Simulation summary

manganese hexafluorotitanate [P-1, No. 2], -3% biaxial strain in the (010) plane by DFT (r2SCAN) (remark: doubtful) -> hole effective mass (harmonic mean over directions) 2.169 mₑ
C4H11NO2Te [Pmn2_1, No. 31] by rev-vdW-DF2 -> hole effective mass (harmonic mean over directions) 1.525 mₑ
Ga1 Mg1 N3 Si1 [Cc, No. 9], +2% biaxial strain in the (001) plane by mTASK -> hole effective mass (harmonic mean over directions) 1.269 mₑ
As3 Mg2 Sb1 [Cmc2_1, No. 36] by DFT (PBEsol) -> hole effective mass (harmonic mean over directions) 0.268 mₑ